Computed values

crystal	space group	system	functional	remark	result
MgHf$_{2}$Ni$_{9}$	P4/mmm, no. 123	+0.8% biaxial strain in the (001) plane	r2SCAN	-	density of states N(E) averaged over approximately E$_{F}$ ± 0.4 eV 0.585 states/eV per atom; electron spin polarization in an energy window around E$_{F}$ -38.45 %; maximum atom-resolved spin moment 0.511 μ_B; mean biaxial stress (tension positive) 1.982 GPa
CrPt$_{5}$	Pm, no. 6	-	HSEsol	-	density of states N(E) averaged over approximately E$_{F}$ ± 0.4 eV 0.717 states/eV per atom; electron spin polarization in an energy window around E$_{F}$ -1.36 %; maximum atom-resolved spin moment 3.291 μ_B
La8Sb3As2S3	C2/m	-1% uniaxial strain along [001]	r2SCAN	-	density of states N(E) averaged over approximately E$_{F}$ ± 0.4 eV 0.370 states/eV per atom; strain-induced change in total energy 0.802 meV/atom; uniaxial stress (tension positive) -0.833 GPa
MgFeCu$_{2}$N	P4/mmm, no. 123	-	r2SCAN	-	density of states N(E) averaged over approximately E$_{F}$ ± 0.4 eV 0.429 states/eV per atom
CrWB$_{8}$	Pmn2$_{1}$, no. 31	-	r2SCAN	-	density of states N(E) averaged over approximately E$_{F}$ ± 0.4 eV 0.112 states/eV per atom
MnGa$_{2}$PO$_{8}$	Cmmm, no. 65	-	optB86b-vdW+U	-	density of states N(E) averaged over approximately E$_{F}$ ± 0.4 eV 0.414 states/eV per atom; electron spin polarization in an energy window around E$_{F}$ 31.68 %; maximum atom-resolved spin moment 2.982 μ_B
UNi2Ge2	I4/mmm	+1% biaxial strain in the (100) plane	PBEsol	-	density of states N(E) averaged over approximately E$_{F}$ ± 0.4 eV 1.686 states/eV per atom; maximum atom-resolved spin moment 1.812 μ_B; strain-induced change in total energy 1.831 meV/atom; mean biaxial stress (tension positive) 1.798 GPa
Sr3Ca3Zn2	Pmmm	-	BEEF-vdW	-	density of states N(E) averaged over approximately E$_{F}$ ± 0.4 eV 1.000 states/eV per atom
Cd$_{6}$Se$_{5}$Te	P-3m1, no. 164	-	TASK	-	density of states N(E) averaged over approximately E$_{F}$ ± 0.4 eV 0.083 states/eV per atom
MnRu$_{2}$As	P4/mmm, no. 123	spins up-up-down	LDA	-	density of states N(E) averaged over approximately E$_{F}$ ± 0.4 eV 0.772 states/eV per atom; electron spin polarization in an energy window around E$_{F}$ 6.62 %; maximum atom-resolved spin moment 3.035 μ_B
V$_{3}$IrRh	I4mm, no. 107	-	optPBE-vdW	-	density of states N(E) averaged over approximately E$_{F}$ ± 0.4 eV 1.028 states/eV per atom
Ru$_{2}$Cu$_{7}$Al$_{3}$	I-4m2, no. 119	+3% biaxial strain in the (001) plane, other dimensions held	r2SCAN	-	density of states N(E) averaged over approximately E$_{F}$ ± 0.4 eV 0.386 states/eV per atom; electron spin polarization in an energy window around E$_{F}$ -12.81 %; maximum atom-resolved spin moment 0.851 μ_B; strain-induced change in total energy 21.75 meV/atom; mean biaxial stress (tension positive) 8.436 GPa
CaIrP	Pmc2$_{1}$, no. 26	-	r2SCAN	-	density of states N(E) averaged over approximately E$_{F}$ ± 0.4 eV 0.534 states/eV per atom
Al$_{5}$GaAs$_{5}$Se	P1, no. 1	-	PBEsol	-	density of states N(E) averaged over approximately E$_{F}$ ± 0.4 eV 0.327 states/eV per atom
CoIn$_{3}$	P4$_{2}$/mnm, no. 136	+2.25% uniaxial strain along [110], other dimensions held	PBEsol	doubtful: the average over energy may be far from the value at the Fermi level itself, and can even change the other way	density of states N(E) averaged over approximately E$_{F}$ ± 0.4 eV 0.454 states/eV per atom
Pt$_{7}$NiGe$_{4}$	C2/m, no. 12	-	optB88-vdW	-	density of states N(E) averaged over approximately E$_{F}$ ± 0.4 eV 0.351 states/eV per atom